First-principles data

* Ba8Sr2Ca (space group #2), neutral vacant Ba site (next to 7 Ba and 1 Sr), 33-atom simulation cell, with respect to the elemental phases: vdW-DF3-opt1 (remark: doubtful: it includes the strain energy of another functional's geometry) defect formation energy 1.0 eV
* BaAgAl3 (space group #107), neutral antisite Ag on the Al sublattice (5-fold site), 25-atom simulation cell, with respect to the elemental phases: SevenNet-0 (machine-learned potential) defect formation energy 0.2 eV
* In3NP2 (space group #44), (010) surface plane, thickness t = 11.9 Å: r2SCAN E_vac − E_CBM 5.1 eV
* Pt3NiCuAl7 (space group #38), neutral antisite Ni on the Pt sublattice (next to 7 Al and 1 Ni), 24-atom simulation cell, with respect to the elemental phases: HSE06 (remark: doubtful: it includes the strain energy of another functional's geometry) defect formation energy 1.6 eV
* ordered Ba1.5Sr0.5CuAsO (space group #6): PBEsol formation energy per atom -1.4 eV per atom
* Ga2AsSb (space group P21): HSE06 calculated band-gap energy 0.0 eV [experiment: GaAs0.5Sb0.5 (alloy, F-43m): band gap = 0.81 eV]
* W4CoCuAl10 (space group #123), Mo dopant on a W site (next to 8 Al and 4 Co), 25% Mo doping: HISS DOS within ~0.4 eV of EF 0.083 states/eV per atom, spin polarisation near the Fermi level -7.26 %, net spin magnetic moment per cell 2.157 μB, maximum site-projected spin moment 2.006 μB
* W5Ir4Ni (space group #123): r2SCAN formation energy per atom -0.2 eV per atom